Calculations on a (010)-oriented surface of GeS2 (Fdd2) (film thickness 20.7 Å) with HSE06 yield an ionization energy of 7.0 eV.
Calculations on a neutral Cu antisite on the Nb site in Cu2Nb (P6_3/mmc) (in the copper-rich limit, using a cell of 36 atoms) with OFR2 (remark: doubtful: it includes the strain energy of another functional's geometry) yield a defect formation energy of 0.3 eV.
Calculations on a 2D sheet of As2O3 with TASK yield an ionization energy of 6.3 eV.
With rMS-RPBEl, we obtain for Bi at the Sb position in CuSbS (Pnma) (on 1 of 8 sublattice sites) (remark: doubtful: it includes the strain energy of another functional's geometry) a substitution energy of 0.1 eV.
With SevenNet-0+D3(BJ) (machine-learned potential), we obtain for a 2D sheet of Pt2S3Se (C2/m) (1-layer slab) a cleavage energy of 0.6 J/m2.
Calculations on the (100) surface of AuTlS2 (P4/mbm) (11.1 Å film) with HISS+SOC yield an ionization energy of 5.9 eV.
Calculations on 1T-PtS2 with RS-DDH yield a calculated widest gap near the Fermi level of 1.065 eV and a calculated gap between filled and empty levels of 1.065 eV. Experimentally, it has a band gap of 0.95 eV (layer-type structure).
With PET-OMat-S (machine-learned potential), we obtain for a (101)-oriented surface of In2FeS4 (I-42m) (film thickness 14.8 Å) a surface energy of 0.4 J/m2.
With r²SCAN+rVV10, we obtain for a (100)-oriented surface of Co2Mo2W (I4mm) (film thickness 10.8 Å) (remark: doubtful: it includes the strain energy of another functional's geometry) a surface energy of 3.6 J/m2.
With PBEsol, we obtain for AlFe2Zr (Immm) a volume of 13 Å³/atom.
With PET-OMAD-S (machine-learned potential), we obtain for a neutral H interstitial in Ca4Sb2S (I-42d) (28-atom cell, from the pure elements) a defect formation energy of 0.2 eV.
Calculations on a (11-20)-oriented surface of AlAu2Ca (R-3m) (film thickness 6.7 Å) with r2SCAN yield a surface energy of 0.9 J/m2.
With r2SCAN, we obtain for VNbHf2N4 (Cm) a lattice constant a of 10.29 Å, a lattice constant b of 3.121 Å, a lattice constant c of 5.527 Å, a density of 10.61 g/cm³, a mean distance to the nearest neighbour of 2.125 Å and a mean distance from Hf to its 6 nearest neighbours of 2.202 Å.
Calculations on In substituting for Au in Au (Fm-3m) (1 in 27) with r²SCAN+SOC (remark: doubtful) yield a density of states within about 0.4 eV of the Fermi level of 0.262 states/eV per atom.
With rMS-RPBEl, we obtain for Pd at the Ga position in GaCr2C MAX phase (on 1 of 8 sublattice sites) a density of states within about 0.4 eV of the Fermi level of 0.794 states/eV per atom.
With PBEsol, we obtain for CuPd2Zr (Pmmn) a bulk modulus of 178 GPa.
Calculations on TaSnHfSe6 (R3) with HSE06+D3(BJ) (remark: doubtful: it includes the strain energy of another functional's geometry) yield an energy of formation of -0.9 eV/atom.
Calculations on Zn at the Co position (site 4 of 4) in Co8Ge5Si3 (R3) (on 1 of 16 sublattice sites) with r2SCAN yield a substitution energy of 1.6 eV.
With PBEsol, we obtain for MgFe6Ge4 (R-3m) an elastic constant C13 of 78.62 GPa, an elastic constant C33 of 259.3 GPa, an elastic constant C44 of 41.37 GPa, a largest spin moment on one atom of 1.692 μB, a Poisson's ratio (Hill average) of 0.315 and a longitudinal speed of sound in a polycrystal of 5.438 km/s.
With MACE-MPA-0 (machine-learned potential), we obtain for Nb4BC (Fdd2) a transverse speed of sound in a polycrystal of 2.970 km/s and an elastic Debye temperature of 410.2 K.
Calculations on a neutral O interstitial in Fe2P2O7 (P21/c) (44-atom cell) with r2SCAN yield a net spin moment of the cell of 34 μB and a largest spin moment on one atom of 3.881 μB.
Calculations on the (001) surface of VCr3 (Cmcm) (8.1 Å film) with WC (remark: doubtful: it includes the strain energy of another functional's geometry) yield a surface energy of 3.4 J/m2.
With PBEsol, we obtain for SnCd4S4Se (Cm) a density of states within about 0.4 eV of the Fermi level of 0.103 states/eV per atom.
With r²SCAN+rVV10, we obtain for BiCa4Te2I (I4/mmm) a calculated band gap of 1.3 eV.